With HSE06, we obtain for an O vacancy with one H 3.7 Å away (charge 0; as H on metal; the missing O was bonded to 3 Ga; the metals nearest to the vacant site are Ga at 1.5 Å, Zn at 2.1 Å, Ga at 2.6 Å, Ga at 3.1 Å and In at 4.0 Å) in amorphous In-Ga-Zn oxide (In:Ga:Zn = 1:4:1) (remark: not checked against measurements; a learned potential made the glass; a separate and much higher structure than the next lower charge's) an energy relative to the average of the two neighboring charge states (positive if this form is never stable) of 1.72 eV.
With HSE06, we obtain for an O vacancy with one H 2.5 Å away (charge 0; as H on metal; the missing O was bonded to 2 In and 2 Zn; the metals nearest to the vacant site are In at 2.3 Å, Zn at 2.4 Å, Zn at 2.4 Å, In at 2.8 Å and Zn at 2.9 Å) in amorphous InGaZnO<sub>4</sub> (remark: not checked against measurements; a learned potential made the glass; it may ionize in a larger cell) an energy relative to the average of the two neighboring charge states (positive if this form is never stable) of 0.87 eV.
Calculations on interstitial H (charge 0; as H on metal; nearest metals Zn at 1.6 Å, Ga at 2.5 Å, Zn at 2.8 Å, Ga at 3.0 Å and In at 3.2 Å) in amorphous In-Ga-Zn-O (In:Ga:Zn = 1:3:2) with HSE06 (remark: not checked against measurements; a learned potential made the glass; the structure isn't a minimum in HSE06) yield an E(q) − ½[E(q−1) + E(q+1)], positive when this form is never stable, hydride only at -1 of 2.03 eV.
Calculations on an O vacancy (charge +1; the missing O was bonded to 3 Ga; nearest metals Ga at 1.6 Å, Ga at 1.9 Å, Ga at 2.1 Å, Zn at 3.2 Å and Ga at 3.2 Å) in amorphous Ga-Zn oxide (Ga:Zn = 2:1) with HSE06 (remark: not checked against measurements; a learned potential made the glass) yield an energy relative to the average of the two neighboring charge states (positive if this form is never stable) of 1.29 eV.